First-principles data

Calculations on Ba2Pt5Si (I4mm) with DFT (r2SCAN) yield a volume-specific absorption cross-section σ$_{abs}$/V of a small sphere in H₂O (400–700 nm) of 17 μm²/μm³ and a volume-specific absorption cross-section σ$_{abs}$/V of a small sphere in H₂O (700–1350 nm) of 5.9 μm²/μm³.
With r2SCAN+rVV10, we obtain for PdTaF$_6$ (C2/m, #12) a net spin moment of 0.0 μB/atom.